[DFT-r2SCAN] CrZr2VN4 (R-3m): magnetic moment = 0.00 μB per atom
[DFT-r2SCAN] Co3SiTi2 (R-3m, no. 166): E_f = -0.48 eV/atom
[DFT-r2SCAN] LaAcP2 (R-3m): E_f = -1.78 eV/atom
[DFT-r2SCAN] LaNb3O9 (P63/m, no. 176): magnetic moment = 0.00 μB per atom